Compound  Symmetry  Functional  Crystallographic density D_x [g/cc]  Decomposition energy ΔE_d (compound minus competing phases) [meV atom⁻¹]  Cohesive energy per atom [eV atom⁻¹]  N(E_F) [per eV per atom]
Ta3Mn8Al5  Pm-3m  r2SCAN meta-GGA  7.97  18  4.47  0.40